Computed values

| Compound | Symmetry | System | Method | Remark | Result |
|---|---|---|---|---|---|
| tetragonal intermetallic Rh₂AlSn | P4/mmm, #123 | - | r2SCAN | - | volume per atom 15.1 A^3/atom |
| CsKC4Bi3Se | Pm | - | r2SCAN+rVV10 | - | formation energy per atom -0.27 eV atom⁻¹ |
| BaTa2O6 | Cmcm | - | r2SCAN | without LO-TO splitting | highest Γ-point phonon frequency 918 1/cm |
| rhombohedral indium tungsten nitride In₄W₆N₉ | R3m, #160 | - | r2SCAN+rVV10 | - | formation energy per atom -0.47 eV atom⁻¹ |
| tetragonal indium aluminum antimonide InAl₃Sb₄ | I4̄2m, #121 | interstitial H | the study of a defect in HSE06 (with r2SCAN's lattice and size correction) | - | donor level below the CBM (HSE06) 0.86 eV; HSE06 defect acceptor level above the VBM 0.73 eV; distance of the deepest charge transition level from the closer band edge, calculated with HSE06 0.73 eV; E_f(H_i⁺, E_F = E_VBM) from HSE06 referenced to H₂(g) 1.26 eV |
| monoclinic tin iridium telluride SnIrTe | P2₁/c, #14 | - | r2SCAN+rVV10 | - | formation energy per atom -0.40 eV atom⁻¹ |
| orthorhombic SeSi₅ | Cmcm, #63 | - | r2SCAN+rVV10 | - | crystallographic density D_x 2.84 g cm⁻³; decomposition energy (negative if stable) 37 meV atom⁻¹; atomization energy per atom 4.55 eV atom⁻¹ |
| (101̄0) hexagonal ruthenium silicide Ru₅Si surface | P6̄2m, #189 | - | r2SCAN | - | surface energy per unit area 2.56 J m⁻² |
| orthorhombic barium gallium selenide BaGa₂Se₄ | Cccm, #66 | - | r2SCAN | - | modulus of elasticity in shear 17 GPa; E-modulus 43 GPa |
| orthorhombic AlCaCoO₅Sr | P2₁2₁2₁, #19 | - | r2SCAN | - | overpotential for the oxygen evolution reaction (OER) 0.72 V; ΔG(OH* → O*) 1.95 eV; ΔG_OH* 0.32 eV; abs(ΔG_O* − ΔG_OH* − 1.6 eV) 0.35 eV |
| (011̄8) rhombohedral AsCd₇GdSe₈Te₇Zn₈ surface | R3m, #160 | - | r2SCAN+rVV10 | - | surface energy per unit area 0.50 J m⁻² |
| triclinic Ag₁₅Al₁₆InS₂₄Te₈ | P1, #1 | - | r2SCANh | - | formation energy per atom -0.80 eV atom⁻¹ |